Formula  Space group  Method  Remark  Energy of mixing from Sr5Ta4O15 and Sr5Sb4O15 in the P-3m1 structure [meV/atom]
Sr5TaSb3O15  P3m1  r²SCAN  doubtful: the cell and its end members may not have kept one structure  -4.697